Calculated properties

Within r²SCAN, ScRhP [Pnma] is found to have a bulk elastic modulus of 175 GPa. Within r²SCAN, V3Sn [Pm-3n] is found to have an imaginary part of the interband dielectric function at 0.5 eV of 50, an imaginary part of the interband dielectric function at 0.75 eV of 48, an imaginary part of the interband dielectric function at 1 eV of 37, an imaginary part of the interband dielectric function at 1.25 eV of 33, an imaginary part of the interband dielectric function at 1.5 eV of 29 and an imaginary part of the interband dielectric function at 2 eV of 26.